Computed values

Calculations on cubic Sr6Si2NF (Fm-3m, #225) with HSE06 with spin–orbit coupling yield a σ/τ at zero doping and T = 300 K of 0.0011 ×10¹⁸ per Ω m s, a σ/τ at zero doping and T = 600 K of 0.12 ×10¹⁸ per Ω m s and a σ/τ at zero doping and T = 900 K of 0.78 ×10¹⁸ per Ω m s.
With r2SCAN with spin–orbit coupling, we obtain for CdAl4As4S (R3m) an intrinsic σ/τ along the a axis at 900 K of 7.8e-05 ×10¹⁸ per Ω m s and an intrinsic σ/τ along c at 900 K of 2.8e-05 ×10¹⁸ per Ω m s.
With HSE06 with spin–orbit coupling, we obtain for ZrSnTe4 (Cmc21) an intrinsic σ/τ along the a axis at 300 K of 0.00011 ×10¹⁸ per Ω m s, an intrinsic σ/τ along the a axis at 600 K of 0.038 ×10¹⁸ per Ω m s, an intrinsic σ/τ along the a axis at 900 K of 0.35 ×10¹⁸ per Ω m s, an intrinsic b-axis conductivity normalised by the relaxation time τ at 300 K of 5.7e-05 ×10¹⁸ per Ω m s, an intrinsic b-axis conductivity normalised by the relaxation time τ at 600 K of 0.019 ×10¹⁸ per Ω m s and an intrinsic b-axis conductivity normalised by the relaxation time τ at 900 K of 0.17 ×10¹⁸ per Ω m s.
Calculations on hexagonal AgYSi (P-62m, #189) with r2SCAN with spin–orbit coupling (remark: The undoped crystal's own electrons and holes change the coefficient by 10 μV/K or more up to 10²⁰ per cm³ at 300 K, up to 10²¹ at 600 K and up to 10²¹ at 900 K, and the second set's often at heavier doping and lower temperature too. Those values, of which some even have their sign reversed, hang on the overlap, and on giving electrons and holes the same relaxation time. r2SCAN can close a real gap. HSE06 gives these bands no gap) yield an intrinsic σ/τ along the a axis at 300 K of 20 ×10¹⁸ per Ω m s, an intrinsic σ/τ along the a axis at 600 K of 22 ×10¹⁸ per Ω m s, an intrinsic σ/τ along the a axis at 900 K of 26 ×10¹⁸ per Ω m s, an intrinsic σ/τ along c at 300 K of 64 ×10¹⁸ per Ω m s, an intrinsic σ/τ along c at 600 K of 71 ×10¹⁸ per Ω m s and an intrinsic σ/τ along c at 900 K of 80 ×10¹⁸ per Ω m s.